r²SCAN run on cubic La2O3, ruthenium interstitial (remark: the spin is unsure; a lower state may be missing) finished: local moment on the Ru atom (charge +5, in its PAW sphere) = 1.94 μB, local moment on the Ru atom (charge +4, in its PAW sphere) = 1.42 μB, local moment on the Ru atom (charge +3, in its PAW sphere) = 0.83 μB, local moment on the Ru atom (charge +1, in its PAW sphere) = 0.86 μB